First-principles data

r2SCAN on r2SCAN+rVV10 geometries gives a Hf atom (bonded to 4 N, and to 2 O of the surface) of intact adsorbed Hf(NMe2)4 on bare, unpassivated (-111) surface of the monoclinic polymorph of HfO2 (adsorbed at an areal density of 0.76/nm²) an initial-state Bader charge of Hf (no core hole) of 2.48 e, a QTAIM charge of Hf in the presence of the core hole, including the hole's charge of 2.51 e and a number of electrons gained by the adsorbate on core-hole formation from Bader analysis, which overestimates the charge transfer of 0.27.